Relaxed structures from a DFT study of the reaction Co(CO)3(NO) → Co(CO)2(NO)* + CO (neutral ligand's displacement) on α-cristobalite SiO2(101) with 4.9 single silanols per nm²

They can include metastable forms and reference structures, such as a clean host or a free molecule. Learned potentials proposed many of the starting structures, and made any amorphous part.

A slab (C3CoH16NO68Si32), relaxed in r2SCAN+rVV10 with the first 40 atoms held:
121
Lattice="12.8567 0 0 -2.0524 12.6918 0 0 0 27.5" pbc="T T F"
H 7.08 2.814 6
H 3.353 5.987 6
H -0.375 9.16 6
H 8.755 12.333 6
H 1.73 0.184 6.474
H 10.859 3.357 6.474
H 7.132 6.53 6.474
H 3.405 9.703 6.474
O 5.86 1.102 7.332
O 2.133 4.275 7.332
O 11.262 7.448 7.332
O 7.535 10.621 7.332
Si 6.589 2.542 7.355
Si 2.862 5.715 7.355
Si -0.866 8.888 7.355
Si 8.264 12.061 7.355
Si 2.254 0.295 7.843
O 9.267 0.518 7.773
Si 11.383 3.467 7.843
O 5.539 3.691 7.773
Si 7.656 6.64 7.843
O 1.812 6.864 7.773
Si 3.929 9.813 7.843
O 10.941 10.037 7.773
O 0 2.816 7.898
O 9.129 5.989 7.898
O 5.402 9.162 7.898
O 1.675 12.335 7.898
Si 5.232 0.017 8.345
O 2.383 1.84 8.29
Si 1.505 3.19 8.345
O 11.512 5.013 8.29
Si 10.634 6.363 8.345
O 7.785 8.186 8.29
Si 6.907 9.536 8.345
O 4.058 11.358 8.29
O 7.806 2.577 8.414
O 4.078 5.75 8.414
O 0.351 8.923 8.414
O 9.481 12.096 8.414
Si 9.106 1.719 8.854
O 10.407 2.676 8.863
Si 5.377 4.892 8.854
O 6.68 5.847 8.863
Si 1.65 8.065 8.853
O 2.953 9.02 8.863
Si 10.781 11.238 8.852
O -0.775 12.196 8.863
O 5.246 0.67 9.816
O 1.52 3.838 9.821
O 10.658 7.005 9.822
O 6.911 10.167 9.833
O 10.6 10.66 10.349
O 8.93 1.144 10.356
O 5.184 4.318 10.352
O 1.449 7.496 10.352
O 0.027 2.21 11.238
O 9.148 5.383 11.232
O 1.726 11.711 11.236
Si 4.559 0.438 11.251
Si 0.831 3.617 11.256
Si 9.96 6.785 11.253
O 5.435 8.545 11.279
Si 6.239 9.951 11.282
O 3.539 1.649 11.571
O -0.174 4.838 11.577
O 8.962 8.014 11.559
O 5.245 11.182 11.613
Si 9.378 1.388 11.895
Si 5.637 4.542 11.893
Si 1.91 7.719 11.89
Si 11.057 10.897 11.886
O 3.373 7.096 12.143
O 10.844 0.789 12.2
O 9.49 2.962 12.232
O 7.108 3.939 12.159
O -0.331 10.299 12.167
O -1.691 12.471 12.224
O 5.75 6.109 12.256
O 2.036 9.287 12.252
O 5.722 0.478 12.374
Si 12.401 1.159 12.38
O 1.985 3.627 12.391
Si 8.654 4.334 12.373
O 11.106 6.795 12.396
Si 4.916 7.485 12.4
O 7.399 9.961 12.414
Si 1.221 10.672 12.385
Si 3.307 2.758 12.731
Si -0.418 5.944 12.739
Si 8.737 9.107 12.736
Si 4.989 12.313 12.747
O 8.315 0.617 12.844
O 4.577 3.753 12.832
O 0.843 6.95 12.835
O 9.988 10.129 12.826
O -0.173 1.823 13.844
O 8.899 5.016 13.833
O 1.478 11.364 13.837
O 5.101 8.133 13.876
H 0.752 1.803 14.132
O 2.946 2.013 14.136
O -0.765 5.202 14.148
O 8.453 8.352 14.147
H 9.798 4.94 14.182
H 5.995 8.164 14.24
H 2.388 11.321 14.163
O 4.596 11.633 14.171
H 3.322 1.139 14.292
H -0.348 4.352 14.324
H 8.787 7.454 14.251
H 5.096 10.874 14.488
O 9.906 2.18 15.257
O -1.619 11.48 15.344
N 10.206 1.14 15.644
O 6.695 10.21 15.737
C 10.195 11.794 15.68
C 7.475 11.029 15.924
Co 8.594 12.369 16.232
C 8.777 12.3 18.002
O 8.891 12.279 19.137

A slab (C3CoH16NO68Si32), relaxed in r2SCAN+rVV10 with the first 40 atoms held:
121
Lattice="12.8567 0 0 -2.0524 12.6918 0 0 0 27.5" pbc="T T F"
H 7.08 2.814 6
H 3.353 5.987 6
H -0.375 9.16 6
H 8.755 12.333 6
H 1.73 0.184 6.474
H 10.859 3.357 6.474
H 7.132 6.53 6.474
H 3.405 9.703 6.474
O 5.86 1.102 7.332
O 2.133 4.275 7.332
O 11.262 7.448 7.332
O 7.535 10.621 7.332
Si 6.589 2.542 7.355
Si 2.862 5.715 7.355
Si -0.866 8.888 7.355
Si 8.264 12.061 7.355
Si 2.254 0.295 7.843
O 9.267 0.518 7.773
Si 11.383 3.467 7.843
O 5.539 3.691 7.773
Si 7.656 6.64 7.843
O 1.812 6.864 7.773
Si 3.929 9.813 7.843
O 10.941 10.037 7.773
O 0 2.816 7.898
O 9.129 5.989 7.898
O 5.402 9.162 7.898
O 1.675 12.335 7.898
Si 5.232 0.017 8.345
O 2.383 1.84 8.29
Si 1.505 3.19 8.345
O 11.512 5.013 8.29
Si 10.634 6.363 8.345
O 7.785 8.186 8.29
Si 6.907 9.536 8.345
O 4.058 11.358 8.29
O 7.806 2.577 8.414
O 4.078 5.75 8.414
O 0.351 8.923 8.414
O 9.481 12.096 8.414
Si 5.379 4.893 8.85
Si 9.105 1.718 8.852
O 10.406 2.675 8.863
O 6.68 5.849 8.864
Si 1.651 8.065 8.854
O 2.953 9.021 8.863
Si 10.781 11.238 8.853
O -0.775 12.194 8.863
O 5.249 0.663 9.822
O 1.526 3.831 9.824
O 10.634 7 9.829
O 6.916 10.185 9.819
O 8.915 1.127 10.343
O 5.191 4.313 10.345
O 1.468 7.493 10.356
O 10.597 10.667 10.354
O 0.045 2.187 11.236
O 1.744 11.691 11.238
Si 4.574 0.42 11.261
Si 0.844 3.596 11.262
O 9.184 5.365 11.284
Si 9.975 6.778 11.283
O 5.479 8.525 11.256
Si 6.246 9.952 11.262
O 3.548 1.622 11.594
O -0.162 4.815 11.591
O 8.971 7.995 11.631
O 5.219 11.152 11.596
Si 9.386 1.345 11.878
Si 5.661 4.526 11.879
Si 1.94 7.707 11.893
Si 11.071 10.891 11.888
O 10.858 0.738 12.134
O 7.126 3.909 12.141
O 3.413 7.105 12.146
O -0.318 10.279 12.149
O 9.507 2.915 12.225
O -1.663 12.46 12.249
O 5.779 6.091 12.254
O 2.054 9.273 12.265
O 5.732 0.452 12.39
Si 12.399 1.137 12.371
O 1.998 3.604 12.397
Si 8.673 4.286 12.388
O 11.149 6.799 12.398
Si 4.961 7.476 12.386
O 7.415 9.997 12.377
Si 1.23 10.655 12.382
Si 3.326 2.747 12.739
Si -0.389 5.93 12.747
Si 4.999 12.278 12.747
O 8.334 0.565 12.826
O 4.595 3.746 12.814
O 0.885 6.922 12.837
Si 8.732 9.139 12.756
O 10.015 10.119 12.841
O -0.236 1.819 13.836
O 1.465 11.343 13.841
O 8.883 4.9 13.879
O 5.201 8.134 13.858
H 0.661 1.76 14.19
O 3.009 2.041 14.173
H 9.794 4.926 14.202
O -0.739 5.203 14.161
H 6.12 8.135 14.165
O 8.326 8.486 14.188
H 2.372 11.303 14.175
O 4.638 11.559 14.163
H 3.4 1.177 14.34
H -0.347 4.34 14.33
H 5.062 10.718 14.361
H 8.841 7.775 14.578
O 6.651 2.264 14.961
O 3.287 5.607 14.968
C 6.263 3.219 15.452
N 4.251 5.257 15.49
Co 5.606 4.69 16.213
C 7.022 5.765 16.295
O 7.921 6.469 16.358
C 5.414 4.191 17.913
O 5.268 3.868 18.997

A slab (C3CoH16NO68Si32), relaxed in r2SCAN+rVV10 with the first 40 atoms held:
121
Lattice="12.8567 0 0 -2.0524 12.6918 0 0 0 27.5" pbc="T T F"
H 7.08 2.814 6
H 3.353 5.987 6
H -0.375 9.16 6
H 8.755 12.333 6
H 1.73 0.184 6.474
H 10.859 3.357 6.474
H 7.132 6.53 6.474
H 3.405 9.703 6.474
O 5.86 1.102 7.332
O 2.133 4.275 7.332
O 11.262 7.448 7.332
O 7.535 10.621 7.332
Si 6.589 2.542 7.355
Si 2.862 5.715 7.355
Si -0.866 8.888 7.355
Si 8.264 12.061 7.355
Si 2.254 0.295 7.843
O 9.267 0.518 7.773
Si 11.383 3.467 7.843
O 5.539 3.691 7.773
Si 7.656 6.64 7.843
O 1.812 6.864 7.773
Si 3.929 9.813 7.843
O 10.941 10.037 7.773
O 0 2.816 7.898
O 9.129 5.989 7.898
O 5.402 9.162 7.898
O 1.675 12.335 7.898
Si 5.232 0.017 8.345
O 2.383 1.84 8.29
Si 1.505 3.19 8.345
O 11.512 5.013 8.29
Si 10.634 6.363 8.345
O 7.785 8.186 8.29
Si 6.907 9.536 8.345
O 4.058 11.358 8.29
O 7.806 2.577 8.414
O 4.078 5.75 8.414
O 0.351 8.923 8.414
O 9.481 12.096 8.414
Si 9.1 1.719 8.85
Si 5.381 4.895 8.849
O 10.41 2.667 8.866
O 6.681 5.851 8.862
Si 1.65 8.065 8.852
O 2.952 9.021 8.863
Si 10.779 11.239 8.852
O -0.775 12.193 8.865
O 5.224 0.644 9.834
O 1.529 3.789 9.845
O 10.672 7.008 9.82
O 6.948 10.183 9.82
O 8.856 1.15 10.341
O 5.216 4.326 10.348
O 1.462 7.479 10.345
O 10.58 10.672 10.352
O 9.294 5.263 11.209
O 5.467 8.512 11.191
Si 4.591 0.42 11.302
O 0.125 2.127 11.331
Si 0.905 3.549 11.312
Si 10.019 6.71 11.258
Si 6.269 9.917 11.253
O 1.741 11.7 11.311
O -0.123 4.755 11.636
O 8.951 7.871 11.607
O 5.259 11.121 11.601
O 3.599 1.638 11.671
Si 9.376 1.306 11.863
Si 5.717 4.557 11.872
Si 1.955 7.687 11.875
Si 11.055 10.83 11.891
O 10.845 0.65 11.988
O 7.185 3.933 12.112
O 3.429 7.074 12.104
O -0.327 10.221 12.109
O 5.844 6.126 12.237
O 2.064 9.253 12.246
O 9.535 2.857 12.291
Si 4.969 7.477 12.341
O 5.781 0.42 12.394
Si 12.354 1.066 12.374
O 2.06 3.582 12.439
Si 8.738 4.26 12.363
O 11.179 6.755 12.383
O 7.425 9.887 12.385
Si 1.211 10.616 12.397
O -1.715 12.378 12.351
Si 8.736 9.011 12.737
O 8.361 0.525 12.846
Si 3.424 2.781 12.817
O 4.664 3.813 12.829
Si -0.354 5.902 12.756
O 0.918 6.895 12.832
O 10.014 9.997 12.811
Si 5.028 12.23 12.762
O 12.456 1.785 13.838
O 8.971 4.979 13.811
O 5.174 8.188 13.797
O 1.335 11.217 13.901
H 9.879 4.948 14.147
O -0.713 5.214 14.19
H 6.064 8.123 14.169
O 8.423 8.306 14.173
H 2.223 11.403 14.23
O 4.695 11.493 14.171
O 3.372 2.183 14.309
H 8.71 7.391 14.279
H 4.968 10.574 14.264
H -0.226 4.418 14.423
H 11.955 1.378 14.55
H 2.738 1.506 14.559
O -0.887 8.48 14.894
O 8.607 11.912 15.04
N -1.287 9.396 15.456
C 9.526 11.427 15.522
O 1.983 0.345 16.149
Co 11.002 10.732 16.217
C -0.762 12.128 16.192
C 10.596 10.545 17.947
O 10.338 10.407 19.05

A slab (C3CoH16NO68Si32), relaxed in r2SCAN+rVV10 with the first 40 atoms held:
121
Lattice="12.8567 0 0 -2.0524 12.6918 0 0 0 27.5" pbc="T T F"
H 7.08 2.814 6
H 3.353 5.987 6
H -0.375 9.16 6
H 8.755 12.333 6
H 1.73 0.184 6.474
H 10.859 3.357 6.474
H 7.132 6.53 6.474
H 3.405 9.703 6.474
O 5.86 1.102 7.332
O 2.133 4.275 7.332
O 11.262 7.448 7.332
O 7.535 10.621 7.332
Si 6.589 2.542 7.355
Si 2.862 5.715 7.355
Si -0.866 8.888 7.355
Si 8.264 12.061 7.355
Si 2.254 0.294 7.843
O 9.266 0.518 7.774
Si 11.383 3.467 7.843
O 5.539 3.691 7.774
Si 7.656 6.64 7.843
O 1.812 6.864 7.774
Si 3.929 9.813 7.843
O 10.942 10.037 7.774
O 0 2.816 7.898
O 9.129 5.989 7.898
O 5.402 9.162 7.898
O 1.675 12.335 7.898
Si 5.232 0.017 8.345
O 2.383 1.84 8.29
Si 1.505 3.19 8.345
O 11.512 5.013 8.29
Si 10.634 6.363 8.345
O 7.785 8.186 8.29
Si 6.907 9.536 8.345
O 4.058 11.358 8.29
O 7.806 2.577 8.414
O 4.078 5.75 8.414
O 0.351 8.923 8.414
O 9.48 12.096 8.414
Si 9.107 1.718 8.852
O 10.406 2.677 8.864
Si 5.379 4.892 8.854
O 6.679 5.849 8.863
Si 1.65 8.065 8.854
O 2.952 9.02 8.863
Si 10.779 11.238 8.853
O -0.775 12.193 8.863
O 5.239 0.65 9.832
O 1.521 3.843 9.816
O 10.65 7.013 9.82
O 6.928 10.176 9.824
O 8.926 1.134 10.347
O 5.205 4.317 10.356
O 1.451 7.491 10.351
O 10.581 10.67 10.352
O 0.049 2.195 11.234
O 9.151 5.392 11.238
O 5.418 8.561 11.243
Si 4.566 0.433 11.28
Si 0.833 3.612 11.251
Si 9.96 6.796 11.256
Si 6.234 9.959 11.259
O 1.714 11.716 11.275
O 3.566 1.659 11.609
O -0.186 4.824 11.57
O 8.96 8.02 11.578
O 5.239 11.193 11.568
Si 9.385 1.381 11.882
Si 5.652 4.561 11.896
Si 1.909 7.712 11.891
Si 11.043 10.896 11.889
O 3.379 7.105 12.148
O -0.35 10.274 12.144
O 10.852 0.782 12.17
O 9.495 2.957 12.204
O 7.118 3.961 12.202
O 5.763 6.135 12.232
O -1.686 12.464 12.248
O 2.025 9.279 12.255
O 5.724 0.449 12.413
Si 12.404 1.156 12.383
O 1.994 3.648 12.376
Si 8.675 4.334 12.376
O 11.115 6.801 12.39
Si 4.922 7.503 12.376
O 7.382 9.971 12.4
Si 1.194 10.657 12.396
Si 3.315 2.791 12.743
Si -0.42 5.932 12.731
Si 8.716 9.122 12.744
Si 5.011 12.29 12.739
O 8.315 0.62 12.829
O 4.587 3.786 12.839
O 0.85 6.927 12.833
O 9.976 10.131 12.837
O -0.194 1.846 13.836
O 8.966 4.984 13.844
O 5.153 8.182 13.839
O 1.391 11.308 13.872
H 9.894 4.962 14.125
O -0.784 5.186 14.134
H 0.718 1.807 14.158
O 2.931 2.104 14.167
H 6.029 8.055 14.226
O 8.381 8.383 14.155
H 2.288 11.317 14.229
O 4.717 11.544 14.154
H -0.407 4.312 14.292
H 8.809 7.54 14.337
H 5.072 10.656 14.274
H 3.402 1.313 14.451
O 9.597 2.144 15.293
O 6.189 5.239 15.258
C 8.523 2.313 15.639
C 6.467 4.193 15.616
O 4.926 0.592 15.774
N 5.743 1.397 15.93
Co 6.851 2.559 16.225
C 7.136 2.888 17.95
O 7.299 3.084 19.062

A slab (H16O64Si32), relaxed in r2SCAN+rVV10 with the first 40 atoms held:
112
Lattice="12.8567 0 0 -2.0524 12.6918 0 0 0 27.5" pbc="T T F"
H 7.08 2.814 6
H 3.353 5.987 6
H -0.375 9.16 6
H 8.755 12.333 6
H 1.73 0.184 6.474
H 10.859 3.357 6.474
H 7.132 6.53 6.474
H 3.405 9.703 6.474
O 5.86 1.102 7.332
O 2.133 4.275 7.332
O 11.262 7.448 7.332
O 7.535 10.621 7.332
Si 6.589 2.542 7.355
Si 2.862 5.715 7.355
Si -0.866 8.888 7.355
Si 8.264 12.061 7.355
Si 2.254 0.294 7.843
O 9.266 0.518 7.774
Si 11.383 3.467 7.843
O 5.539 3.691 7.774
Si 7.656 6.64 7.843
O 1.812 6.864 7.774
Si 3.929 9.813 7.843
O 10.942 10.037 7.774
O 0 2.816 7.898
O 9.129 5.989 7.898
O 5.402 9.162 7.898
O 1.675 12.335 7.898
Si 5.232 0.017 8.345
O 2.383 1.84 8.29
Si 1.505 3.19 8.345
O 11.512 5.013 8.29
Si 10.634 6.363 8.345
O 7.785 8.186 8.29
Si 6.907 9.536 8.345
O 4.058 11.358 8.29
O 7.806 2.577 8.414
O 4.078 5.75 8.414
O 0.351 8.923 8.414
O 9.48 12.096 8.414
Si 9.1 1.718 8.849
O 10.408 2.668 8.867
Si 5.38 4.892 8.853
O 6.681 5.85 8.862
Si 1.651 8.066 8.855
O 2.953 9.02 8.863
Si 10.779 11.239 8.855
O -0.775 12.194 8.865
O 5.252 0.663 9.821
O 1.528 3.797 9.841
O 10.658 6.999 9.827
O 6.94 10.182 9.82
O 8.855 1.139 10.336
O 5.205 4.324 10.353
O 1.463 7.503 10.359
O 10.585 10.684 10.361
O 9.239 5.307 11.245
O 5.479 8.506 11.213
O 1.741 11.692 11.229
Si 4.583 0.416 11.263
O 0.053 2.178 11.303
Si 0.883 3.573 11.301
Si 9.999 6.737 11.271
Si 6.261 9.924 11.255
O 3.571 1.623 11.608
O -0.116 4.803 11.618
O 8.966 7.933 11.61
O 5.236 11.122 11.589
Si 9.362 1.314 11.86
Si 5.68 4.539 11.888
Si 1.942 7.717 11.893
Si 11.051 10.87 11.901
O 10.83 0.664 12.012
O 7.152 3.926 12.137
O 3.414 7.109 12.135
O -0.326 10.276 12.134
O 9.511 2.872 12.259
O 5.798 6.106 12.262
O 2.052 9.283 12.275
O -1.714 12.427 12.335
O 5.748 0.42 12.384
Si 12.341 1.106 12.369
O 2.037 3.573 12.43
Si 8.706 4.268 12.379
O 11.16 6.772 12.398
Si 4.963 7.481 12.366
O 7.419 9.934 12.386
Si 1.219 10.662 12.373
Si 8.734 9.065 12.746
Si 5.003 12.236 12.745
O 8.334 0.532 12.837
Si 3.383 2.733 12.783
O 4.622 3.771 12.83
Si -0.365 5.925 12.758
O 0.894 6.936 12.847
O 10.01 10.055 12.836
O 12.465 1.841 13.82
O 8.948 4.939 13.844
O 5.191 8.19 13.818
O 1.42 11.367 13.83
H 3.18 1.056 14.239
O 3.235 2.017 14.224
H 9.856 4.901 14.173
O -0.711 5.211 14.18
H 6.09 8.133 14.169
O 8.375 8.36 14.17
H 2.323 11.366 14.175
O 4.652 11.497 14.152
H 4.968 10.593 14.269
H -0.24 4.397 14.389
H 8.782 7.509 14.364
H 12.434 1.295 14.608

A slab (C2CoH16NO67Si32), relaxed in r2SCAN+rVV10 with the first 40 atoms held:
119
Lattice="12.8567 0 0 -2.0524 12.6918 0 0 0 27.5" pbc="T T F"
H 7.08 2.814 6
H 3.353 5.987 6
H -0.375 9.16 6
H 8.755 12.333 6
H 1.73 0.184 6.474
H 10.859 3.357 6.474
H 7.132 6.53 6.474
H 3.405 9.703 6.474
O 5.86 1.102 7.332
O 2.133 4.275 7.332
O 11.262 7.448 7.332
O 7.535 10.621 7.332
Si 6.589 2.542 7.355
Si 2.862 5.715 7.355
Si -0.866 8.888 7.355
Si 8.264 12.061 7.355
Si 2.254 0.295 7.843
O 9.267 0.518 7.773
Si 11.383 3.467 7.843
O 5.539 3.691 7.773
Si 7.656 6.64 7.843
O 1.812 6.864 7.773
Si 3.929 9.813 7.843
O 10.941 10.037 7.773
O 0 2.816 7.898
O 9.129 5.989 7.898
O 5.402 9.162 7.898
O 1.675 12.335 7.898
Si 5.232 0.017 8.345
O 2.383 1.84 8.29
Si 1.505 3.19 8.345
O 11.512 5.013 8.29
Si 10.634 6.363 8.345
O 7.785 8.186 8.29
Si 6.907 9.536 8.345
O 4.058 11.358 8.29
O 7.806 2.577 8.414
O 4.078 5.75 8.414
O 0.351 8.923 8.414
O 9.481 12.096 8.414
Si 9.1 1.717 8.849
Si 5.38 4.893 8.849
O 10.407 2.669 8.865
O 6.68 5.851 8.862
Si 1.65 8.061 8.85
O 2.949 9.023 8.865
Si 10.782 11.242 8.851
O -0.771 12.194 8.863
O 5.236 0.661 9.825
O 1.544 3.82 9.828
O 10.638 7.002 9.828
O 6.936 10.178 9.824
O 8.861 1.122 10.331
O 5.208 4.313 10.345
O 1.461 7.454 10.336
O 10.613 10.696 10.363
O 0.05 2.198 11.243
O 5.453 8.531 11.226
Si 4.597 0.463 11.287
Si 0.873 3.592 11.274
O 9.231 5.35 11.298
Si 10.004 6.772 11.294
Si 6.261 9.932 11.264
O 1.77 11.729 11.316
O 3.592 1.67 11.635
O -0.125 4.82 11.587
O 9.003 7.991 11.647
O 5.249 11.148 11.596
Si 9.395 1.318 11.846
Si 5.711 4.544 11.867
Si 1.955 7.665 11.863
Si 11.079 10.921 11.897
O 10.863 0.668 11.992
O 7.166 3.902 12.117
O 3.429 7.062 12.105
O 9.541 2.882 12.207
O 5.842 6.115 12.216
O 2.072 9.247 12.18
O -0.308 10.293 12.151
Si 12.367 1.143 12.348
O -1.657 12.48 12.307
O 5.783 0.482 12.387
O 2.019 3.593 12.414
Si 8.716 4.261 12.392
O 11.188 6.799 12.394
Si 4.97 7.464 12.353
O 7.408 9.929 12.403
Si 1.249 10.612 12.357
Si 5.027 12.274 12.738
O 8.374 0.543 12.842
Si 3.378 2.803 12.786
O 4.642 3.81 12.83
Si -0.362 5.919 12.756
O 0.913 6.918 12.845
Si 8.765 9.13 12.778
O 10.02 10.149 12.837
O 12.479 1.909 13.774
O 5.172 8.134 13.825
O 8.909 4.842 13.891
O 1.526 11.168 13.888
H 2.46 11.309 14.12
O 4.606 11.555 14.144
O 3.147 2.142 14.245
H 9.815 4.926 14.213
O -0.698 5.169 14.158
H 6.041 8.016 14.229
O 8.464 8.494 14.238
H -0.35 4.276 14.272
H 5.032 10.718 14.364
H -0.171 1.385 14.558
H 9.206 8.12 14.723
H 3.918 1.942 14.779
O 11.492 8.403 15.088
C -0.623 9.28 15.169
Co 0.37 10.672 15.581
C -0.808 11.961 15.648
O 0.4 0.037 15.823
N 1.234 10.463 16.947
O 1.599 10.284 18.032

A slab (C2CoH16NO67Si32, net moment 2 μB), relaxed in r2SCAN+rVV10 with the first 40 atoms held:
119
Lattice="12.8567 0 0 -2.0524 12.6918 0 0 0 27.5" pbc="T T F"
H 7.08 2.814 6
H 3.353 5.987 6
H -0.375 9.16 6
H 8.755 12.333 6
H 1.73 0.184 6.474
H 10.859 3.357 6.474
H 7.132 6.53 6.474
H 3.405 9.703 6.474
O 5.86 1.102 7.332
O 2.133 4.275 7.332
O 11.262 7.448 7.332
O 7.535 10.621 7.332
Si 6.589 2.542 7.355
Si 2.862 5.715 7.355
Si -0.866 8.888 7.355
Si 8.264 12.061 7.355
Si 2.254 0.295 7.843
O 9.267 0.518 7.773
Si 11.383 3.467 7.843
O 5.539 3.691 7.773
Si 7.656 6.64 7.843
O 1.812 6.864 7.773
Si 3.929 9.813 7.843
O 10.941 10.037 7.773
O 0 2.816 7.898
O 9.129 5.989 7.898
O 5.402 9.162 7.898
O 1.675 12.335 7.898
Si 5.232 0.017 8.345
O 2.383 1.84 8.29
Si 1.505 3.19 8.345
O 11.512 5.013 8.29
Si 10.634 6.363 8.345
O 7.785 8.186 8.29
Si 6.907 9.536 8.345
O 4.058 11.358 8.29
O 7.806 2.577 8.414
O 4.078 5.75 8.414
O 0.351 8.923 8.414
O 9.481 12.096 8.414
Si 9.1 1.717 8.849
Si 5.38 4.893 8.849
O 10.407 2.669 8.865
O 6.679 5.851 8.862
Si 1.65 8.062 8.851
O 2.949 9.022 8.864
Si 10.782 11.242 8.853
O -0.771 12.194 8.863
O 5.238 0.659 9.826
O 1.543 3.817 9.83
O 10.642 7.003 9.827
O 6.932 10.179 9.824
O 8.862 1.124 10.33
O 5.21 4.312 10.345
O 1.461 7.457 10.338
O 10.608 10.699 10.366
O 0.052 2.188 11.242
O 5.453 8.531 11.228
Si 4.591 0.455 11.284
Si 0.871 3.585 11.274
O 9.223 5.346 11.281
Si 10 6.767 11.287
Si 6.256 9.935 11.263
O 1.758 11.724 11.3
O 3.589 1.665 11.632
O -0.131 4.811 11.587
O 8.997 7.984 11.639
O 5.244 11.149 11.599
Si 9.39 1.322 11.847
Si 5.705 4.544 11.87
Si 1.95 7.671 11.867
Si 11.071 10.914 11.903
O 10.858 0.674 11.997
O 7.163 3.908 12.128
O 3.424 7.069 12.113
O 9.538 2.886 12.209
O 5.833 6.115 12.218
O 2.062 9.25 12.19
O -0.316 10.288 12.159
O -1.668 12.471 12.323
O 5.772 0.472 12.39
Si 12.364 1.139 12.351
O 2.015 3.589 12.416
Si 8.714 4.266 12.387
O 11.178 6.788 12.393
Si 4.966 7.468 12.358
O 7.408 9.936 12.399
Si 1.242 10.62 12.361
Si 5.022 12.274 12.744
O 8.365 0.55 12.839
Si 3.373 2.795 12.783
O 4.637 3.804 12.827
Si -0.367 5.913 12.752
O 0.905 6.915 12.842
Si 8.754 9.121 12.77
O 10.015 10.133 12.841
O 12.474 1.909 13.777
O 5.174 8.136 13.829
O 8.931 4.865 13.878
O 1.506 11.195 13.88
H 2.44 11.291 14.139
O 3.134 2.136 14.242
H 9.842 4.904 14.196
O -0.702 5.163 14.156
H 6.053 8.04 14.216
O 8.427 8.471 14.222
O 4.62 11.564 14.156
H -0.35 4.272 14.269
H 5.041 10.73 14.387
H -0.082 1.411 14.546
H 9.11 7.943 14.644
H 3.898 1.825 14.731
O -1.26 8.351 15.019
C -0.534 9.22 15.205
Co 0.456 10.614 15.742
C -0.629 12.025 15.776
O 0.66 0.19 15.869
N 1.982 10.47 16.562
O 2.687 10.267 17.479

A slab (C2CoH16NO67Si32), relaxed in r2SCAN+rVV10 with the first 40 atoms held:
119
Lattice="12.8567 0 0 -2.0524 12.6918 0 0 0 27.5" pbc="T T F"
H 7.08 2.814 6
H 3.353 5.987 6
H -0.375 9.16 6
H 8.755 12.333 6
H 1.73 0.184 6.474
H 10.859 3.357 6.474
H 7.132 6.53 6.474
H 3.405 9.703 6.474
O 5.86 1.102 7.332
O 2.133 4.275 7.332
O 11.262 7.448 7.332
O 7.535 10.621 7.332
Si 6.589 2.542 7.355
Si 2.862 5.715 7.355
Si -0.866 8.888 7.355
Si 8.264 12.061 7.355
Si 2.254 0.295 7.843
O 9.267 0.518 7.773
Si 11.383 3.467 7.843
O 5.539 3.691 7.773
Si 7.656 6.64 7.843
O 1.812 6.864 7.773
Si 3.929 9.813 7.843
O 10.941 10.037 7.773
O 0 2.816 7.898
O 9.129 5.989 7.898
O 5.402 9.162 7.898
O 1.675 12.335 7.898
Si 5.232 0.017 8.345
O 2.383 1.84 8.29
Si 1.505 3.19 8.345
O 11.512 5.013 8.29
Si 10.634 6.363 8.345
O 7.785 8.186 8.29
Si 6.907 9.536 8.345
O 4.058 11.358 8.29
O 7.806 2.577 8.414
O 4.078 5.75 8.414
O 0.351 8.923 8.414
O 9.481 12.096 8.414
Si 10.775 11.236 8.849
Si 9.108 1.721 8.851
O 10.409 2.676 8.863
Si 5.378 4.893 8.856
O 6.681 5.847 8.863
Si 1.649 8.065 8.854
O 2.953 9.02 8.865
O -0.773 12.186 8.866
O 5.25 0.626 9.842
O 1.532 3.822 9.828
O 10.668 7.005 9.821
O 6.934 10.178 9.823
O 10.527 10.654 10.334
O 8.932 1.155 10.354
O 5.189 4.34 10.362
O 1.449 7.505 10.357
O 0.134 2.108 11.239
O 9.234 5.303 11.209
O 5.496 8.475 11.211
Si 4.604 0.373 11.298
Si 0.881 3.545 11.274
Si 10.002 6.728 11.258
Si 6.277 9.893 11.262
O 1.754 11.655 11.278
O -0.16 4.729 11.622
O 8.967 7.916 11.603
O 5.242 11.083 11.619
O 3.606 1.587 11.655
Si 9.428 1.356 11.884
Si 5.676 4.53 11.898
Si 1.924 7.678 11.896
Si 11.04 10.814 11.858
O -0.349 10.158 11.999
O 10.897 0.741 12.119
O 7.153 3.924 12.107
O 3.408 7.086 12.104
O 9.526 2.913 12.295
O 5.782 6.09 12.312
O 2.017 9.233 12.337
O -1.662 12.368 12.27
O 5.779 0.365 12.416
Si 12.451 1.077 12.377
O 2.043 3.577 12.397
Si 8.696 4.295 12.37
O 11.164 6.745 12.383
Si 4.947 7.469 12.366
O 7.434 9.911 12.387
Si 1.161 10.603 12.357
Si 5.077 12.236 12.738
O 8.377 0.553 12.815
Si 3.368 2.732 12.78
O 4.635 3.731 12.839
Si -0.385 5.868 12.753
O 0.895 6.854 12.833
Si 8.742 9.033 12.755
O 10.017 10.027 12.834
O -0.179 1.755 13.839
O 8.912 5.027 13.81
O 5.121 8.223 13.805
O 1.294 11.377 13.777
H 0.719 1.706 14.195
O 3.011 2.061 14.216
H 9.795 4.943 14.194
O -0.748 5.175 14.18
H 6.003 8.182 14.199
O 8.396 8.308 14.168
H 4.771 10.548 14.213
O 4.954 11.497 14.202
H 8.693 7.398 14.286
H -0.341 4.327 14.385
H 3.532 1.311 14.521
H 1.029 10.964 14.602
O 6.631 2.708 15.133
C 6.627 1.582 15.356
Co 4.538 12.607 15.935
C 2.856 12.285 16.286
O 1.756 12.172 16.615
N 5.538 12.364 17.199
O 6.065 12.385 18.23
